Simulation summary

| compound | symmetry | system | theory | remark | result |
|---|---|---|---|---|---|
| cubic intermetallic TiLi2Al | No. 225 | - | LDA | - | calculated band gap 0.00 eV |
| orthorhombic intermetallic SrHfMn2Ga10 | No. 47 | -1.2% isotropic strain within the (001) plane | PBEsol | - | density of states N(E) averaged over approximately EF ± 0.4 eV 0.594 states/eV per atom |
| hexagonal intermetallic SrCaMg4 | No. 186 | - | r2SCAN+rVV10 | doubtful | density of states N(E) averaged over approximately EF ± 0.4 eV 0.688 states/eV per atom |
| LiMg2Ag | Fm-3m | - | MACE-MPA-0 (machine-learned potential) | - | longitudinal acoustic velocity (polycrystalline average) 4.443 km s⁻¹; polycrystalline shear wave velocity 2.535 km s⁻¹; θD^el 316.8 K |
| trigonal SnReS2Se2 | No. 156 | -3% isotropic strain within the (0001) plane | PBE+D3(BJ) | - | calculated band gap 0.00 eV |
| cubic GeC | No. 216 | in the unit cell of SiC | HSE06 | - | calculated band gap 2.58 eV |
| tetragonal barium strontium manganese oxide Ba2SrMn2O7 | No. 139 | - | PBE+U | - | unit-cell edge length a 3.974 Å; lattice parameter c 20.98 Å |
| tetragonal intermetallic Ag6InPb | No. 123 | - | PET-OMAD-S (machine-learned potential) | without LO-TO splitting | highest Γ-point phonon frequency 148 cm-1 |